DFT results

With MACE-MPA-0 (machine-learned potential), we obtain for the (001) tetragonal Ag4Au surface [I4/mmm, no. 139] (10.3 Å film) a γ_surf of 0.80 J/m2. With HSEsol, we obtain for a thin film exposing the (001) face of SnHfO4 (about 10 Å thick (on the ordered crystal's own axes)) an ionisation energy of 7.91 eV. With WC, we obtain for the (010) monoclinic SiC surface [Cm, no. 8] (7.4 Å film) a density of states within about 0.2 eV of the Fermi energy of 0.365 states/eV per atom. With r2SCAN+D3(BJ)-ATM, we obtain for a 2D slab of orthorhombic BiNO4 [Aem2, no. 39] (2 layers) an EA of 5.14 eV.